DFT results

crystal & symmetry & system & theory & formation energy [eV] \\
\hline
MgZn5Se3Te3 & P3m1 & neutral Se interstitial, 36-atom cell, from the pure elements & PET-OMat-S (machine-learned potential) & 0.9 \\